DFT results

According to r2SCAN+rVV10, Cl4 Na1 Yb1 [#13] has an Yb 5d orbital occupancy per atom of 1.8, an Yb 4f orbital occupancy per atom of 13.1, a centroid of the occupied Yb 4f PDOS (E_VBM = 0) of -1.51 eV, a Cl 3p orbital occupancy per atom of 5.5 and a centroid of the occupied Cl 3p PDOS (E_VBM = 0) of -1.29 eV. At the r2SCAN+rVV10 level, Hg2 I6 Tl2 Zr1 [#12] shows a Tl 6s orbital occupancy per atom of 2.0, a centroid of the occupied Tl 6s PDOS (E_VBM = 0) of -4.82 eV, a Tl 6p orbital occupancy per atom of 1.0, a Hg 5d orbital occupancy per atom of 10, a centroid of the occupied Hg 5d PDOS (E_VBM = 0) of -5.04 eV and a Zr 4d orbital occupancy per atom of 2.7. According to r2SCAN, Bi1 In8 Mg2 [#123] has a Bi 6p orbital occupancy per atom of 3.0 and a Bi 6p-band center vs. EF (occupied states) of -2.78 eV. At the r2SCAN level, Ga5 Hf1 Rh1 [#123] shows a Ga 4p orbital occupancy per atom of 2.0 and a Ga 4p-band center vs. EF (occupied states) of -4.30 eV. According to r2SCAN+rVV10, C3H3O3N3 [C2/c] has a N 2p orbital occupancy per atom of 4.0 and a centroid of the occupied N 2p PDOS (E_VBM = 0) of -5.57 eV. According to r2SCAN, Au5 Cu1 Mg2 [#55] has a Cu 3d orbital occupancy per atom of 9.8, a Cu 3d-band center vs. EF (occupied states) of -2.64 eV, an Au 5d orbital occupancy per atom of 9.8 and an Au 5d-band center vs. EF (occupied states) of -4.94 eV. At the r2SCAN level, La3 Pt3 Zn1 [#63] shows a La 5d orbital occupancy per atom of 2.2, a La 5d-band center vs. EF (occupied states) of -2.59 eV, a La 4f orbital occupancy per atom of 0.2, a La 4f-band center vs. EF (occupied states) of -2.47 eV, a Pt 5d orbital occupancy per atom of 9.0 and a Pt 5d-band center vs. EF (occupied states) of -3.50 eV. According to r2SCAN+rVV10, Nb2OTe4Cl10 [P-1] has a Nb 4d orbital occupancy per atom of 2.9, a centroid of the occupied Nb 4d PDOS (E_VBM = 0) of -3.73 eV, an O 2p orbital occupancy per atom of 4.7, a centroid of the occupied O 2p PDOS (E_VBM = 0) of -4.15 eV, a Te 5s orbital occupancy per atom of 1.9 and a centroid of the occupied Te 5s PDOS (E_VBM = 0) of -10.47 eV.